formula	symmetry	case	functional	ionization energy [eV]
Ag6TeO6	R-3	(11-20) surface, 5.1 Å film	HSE06	5.51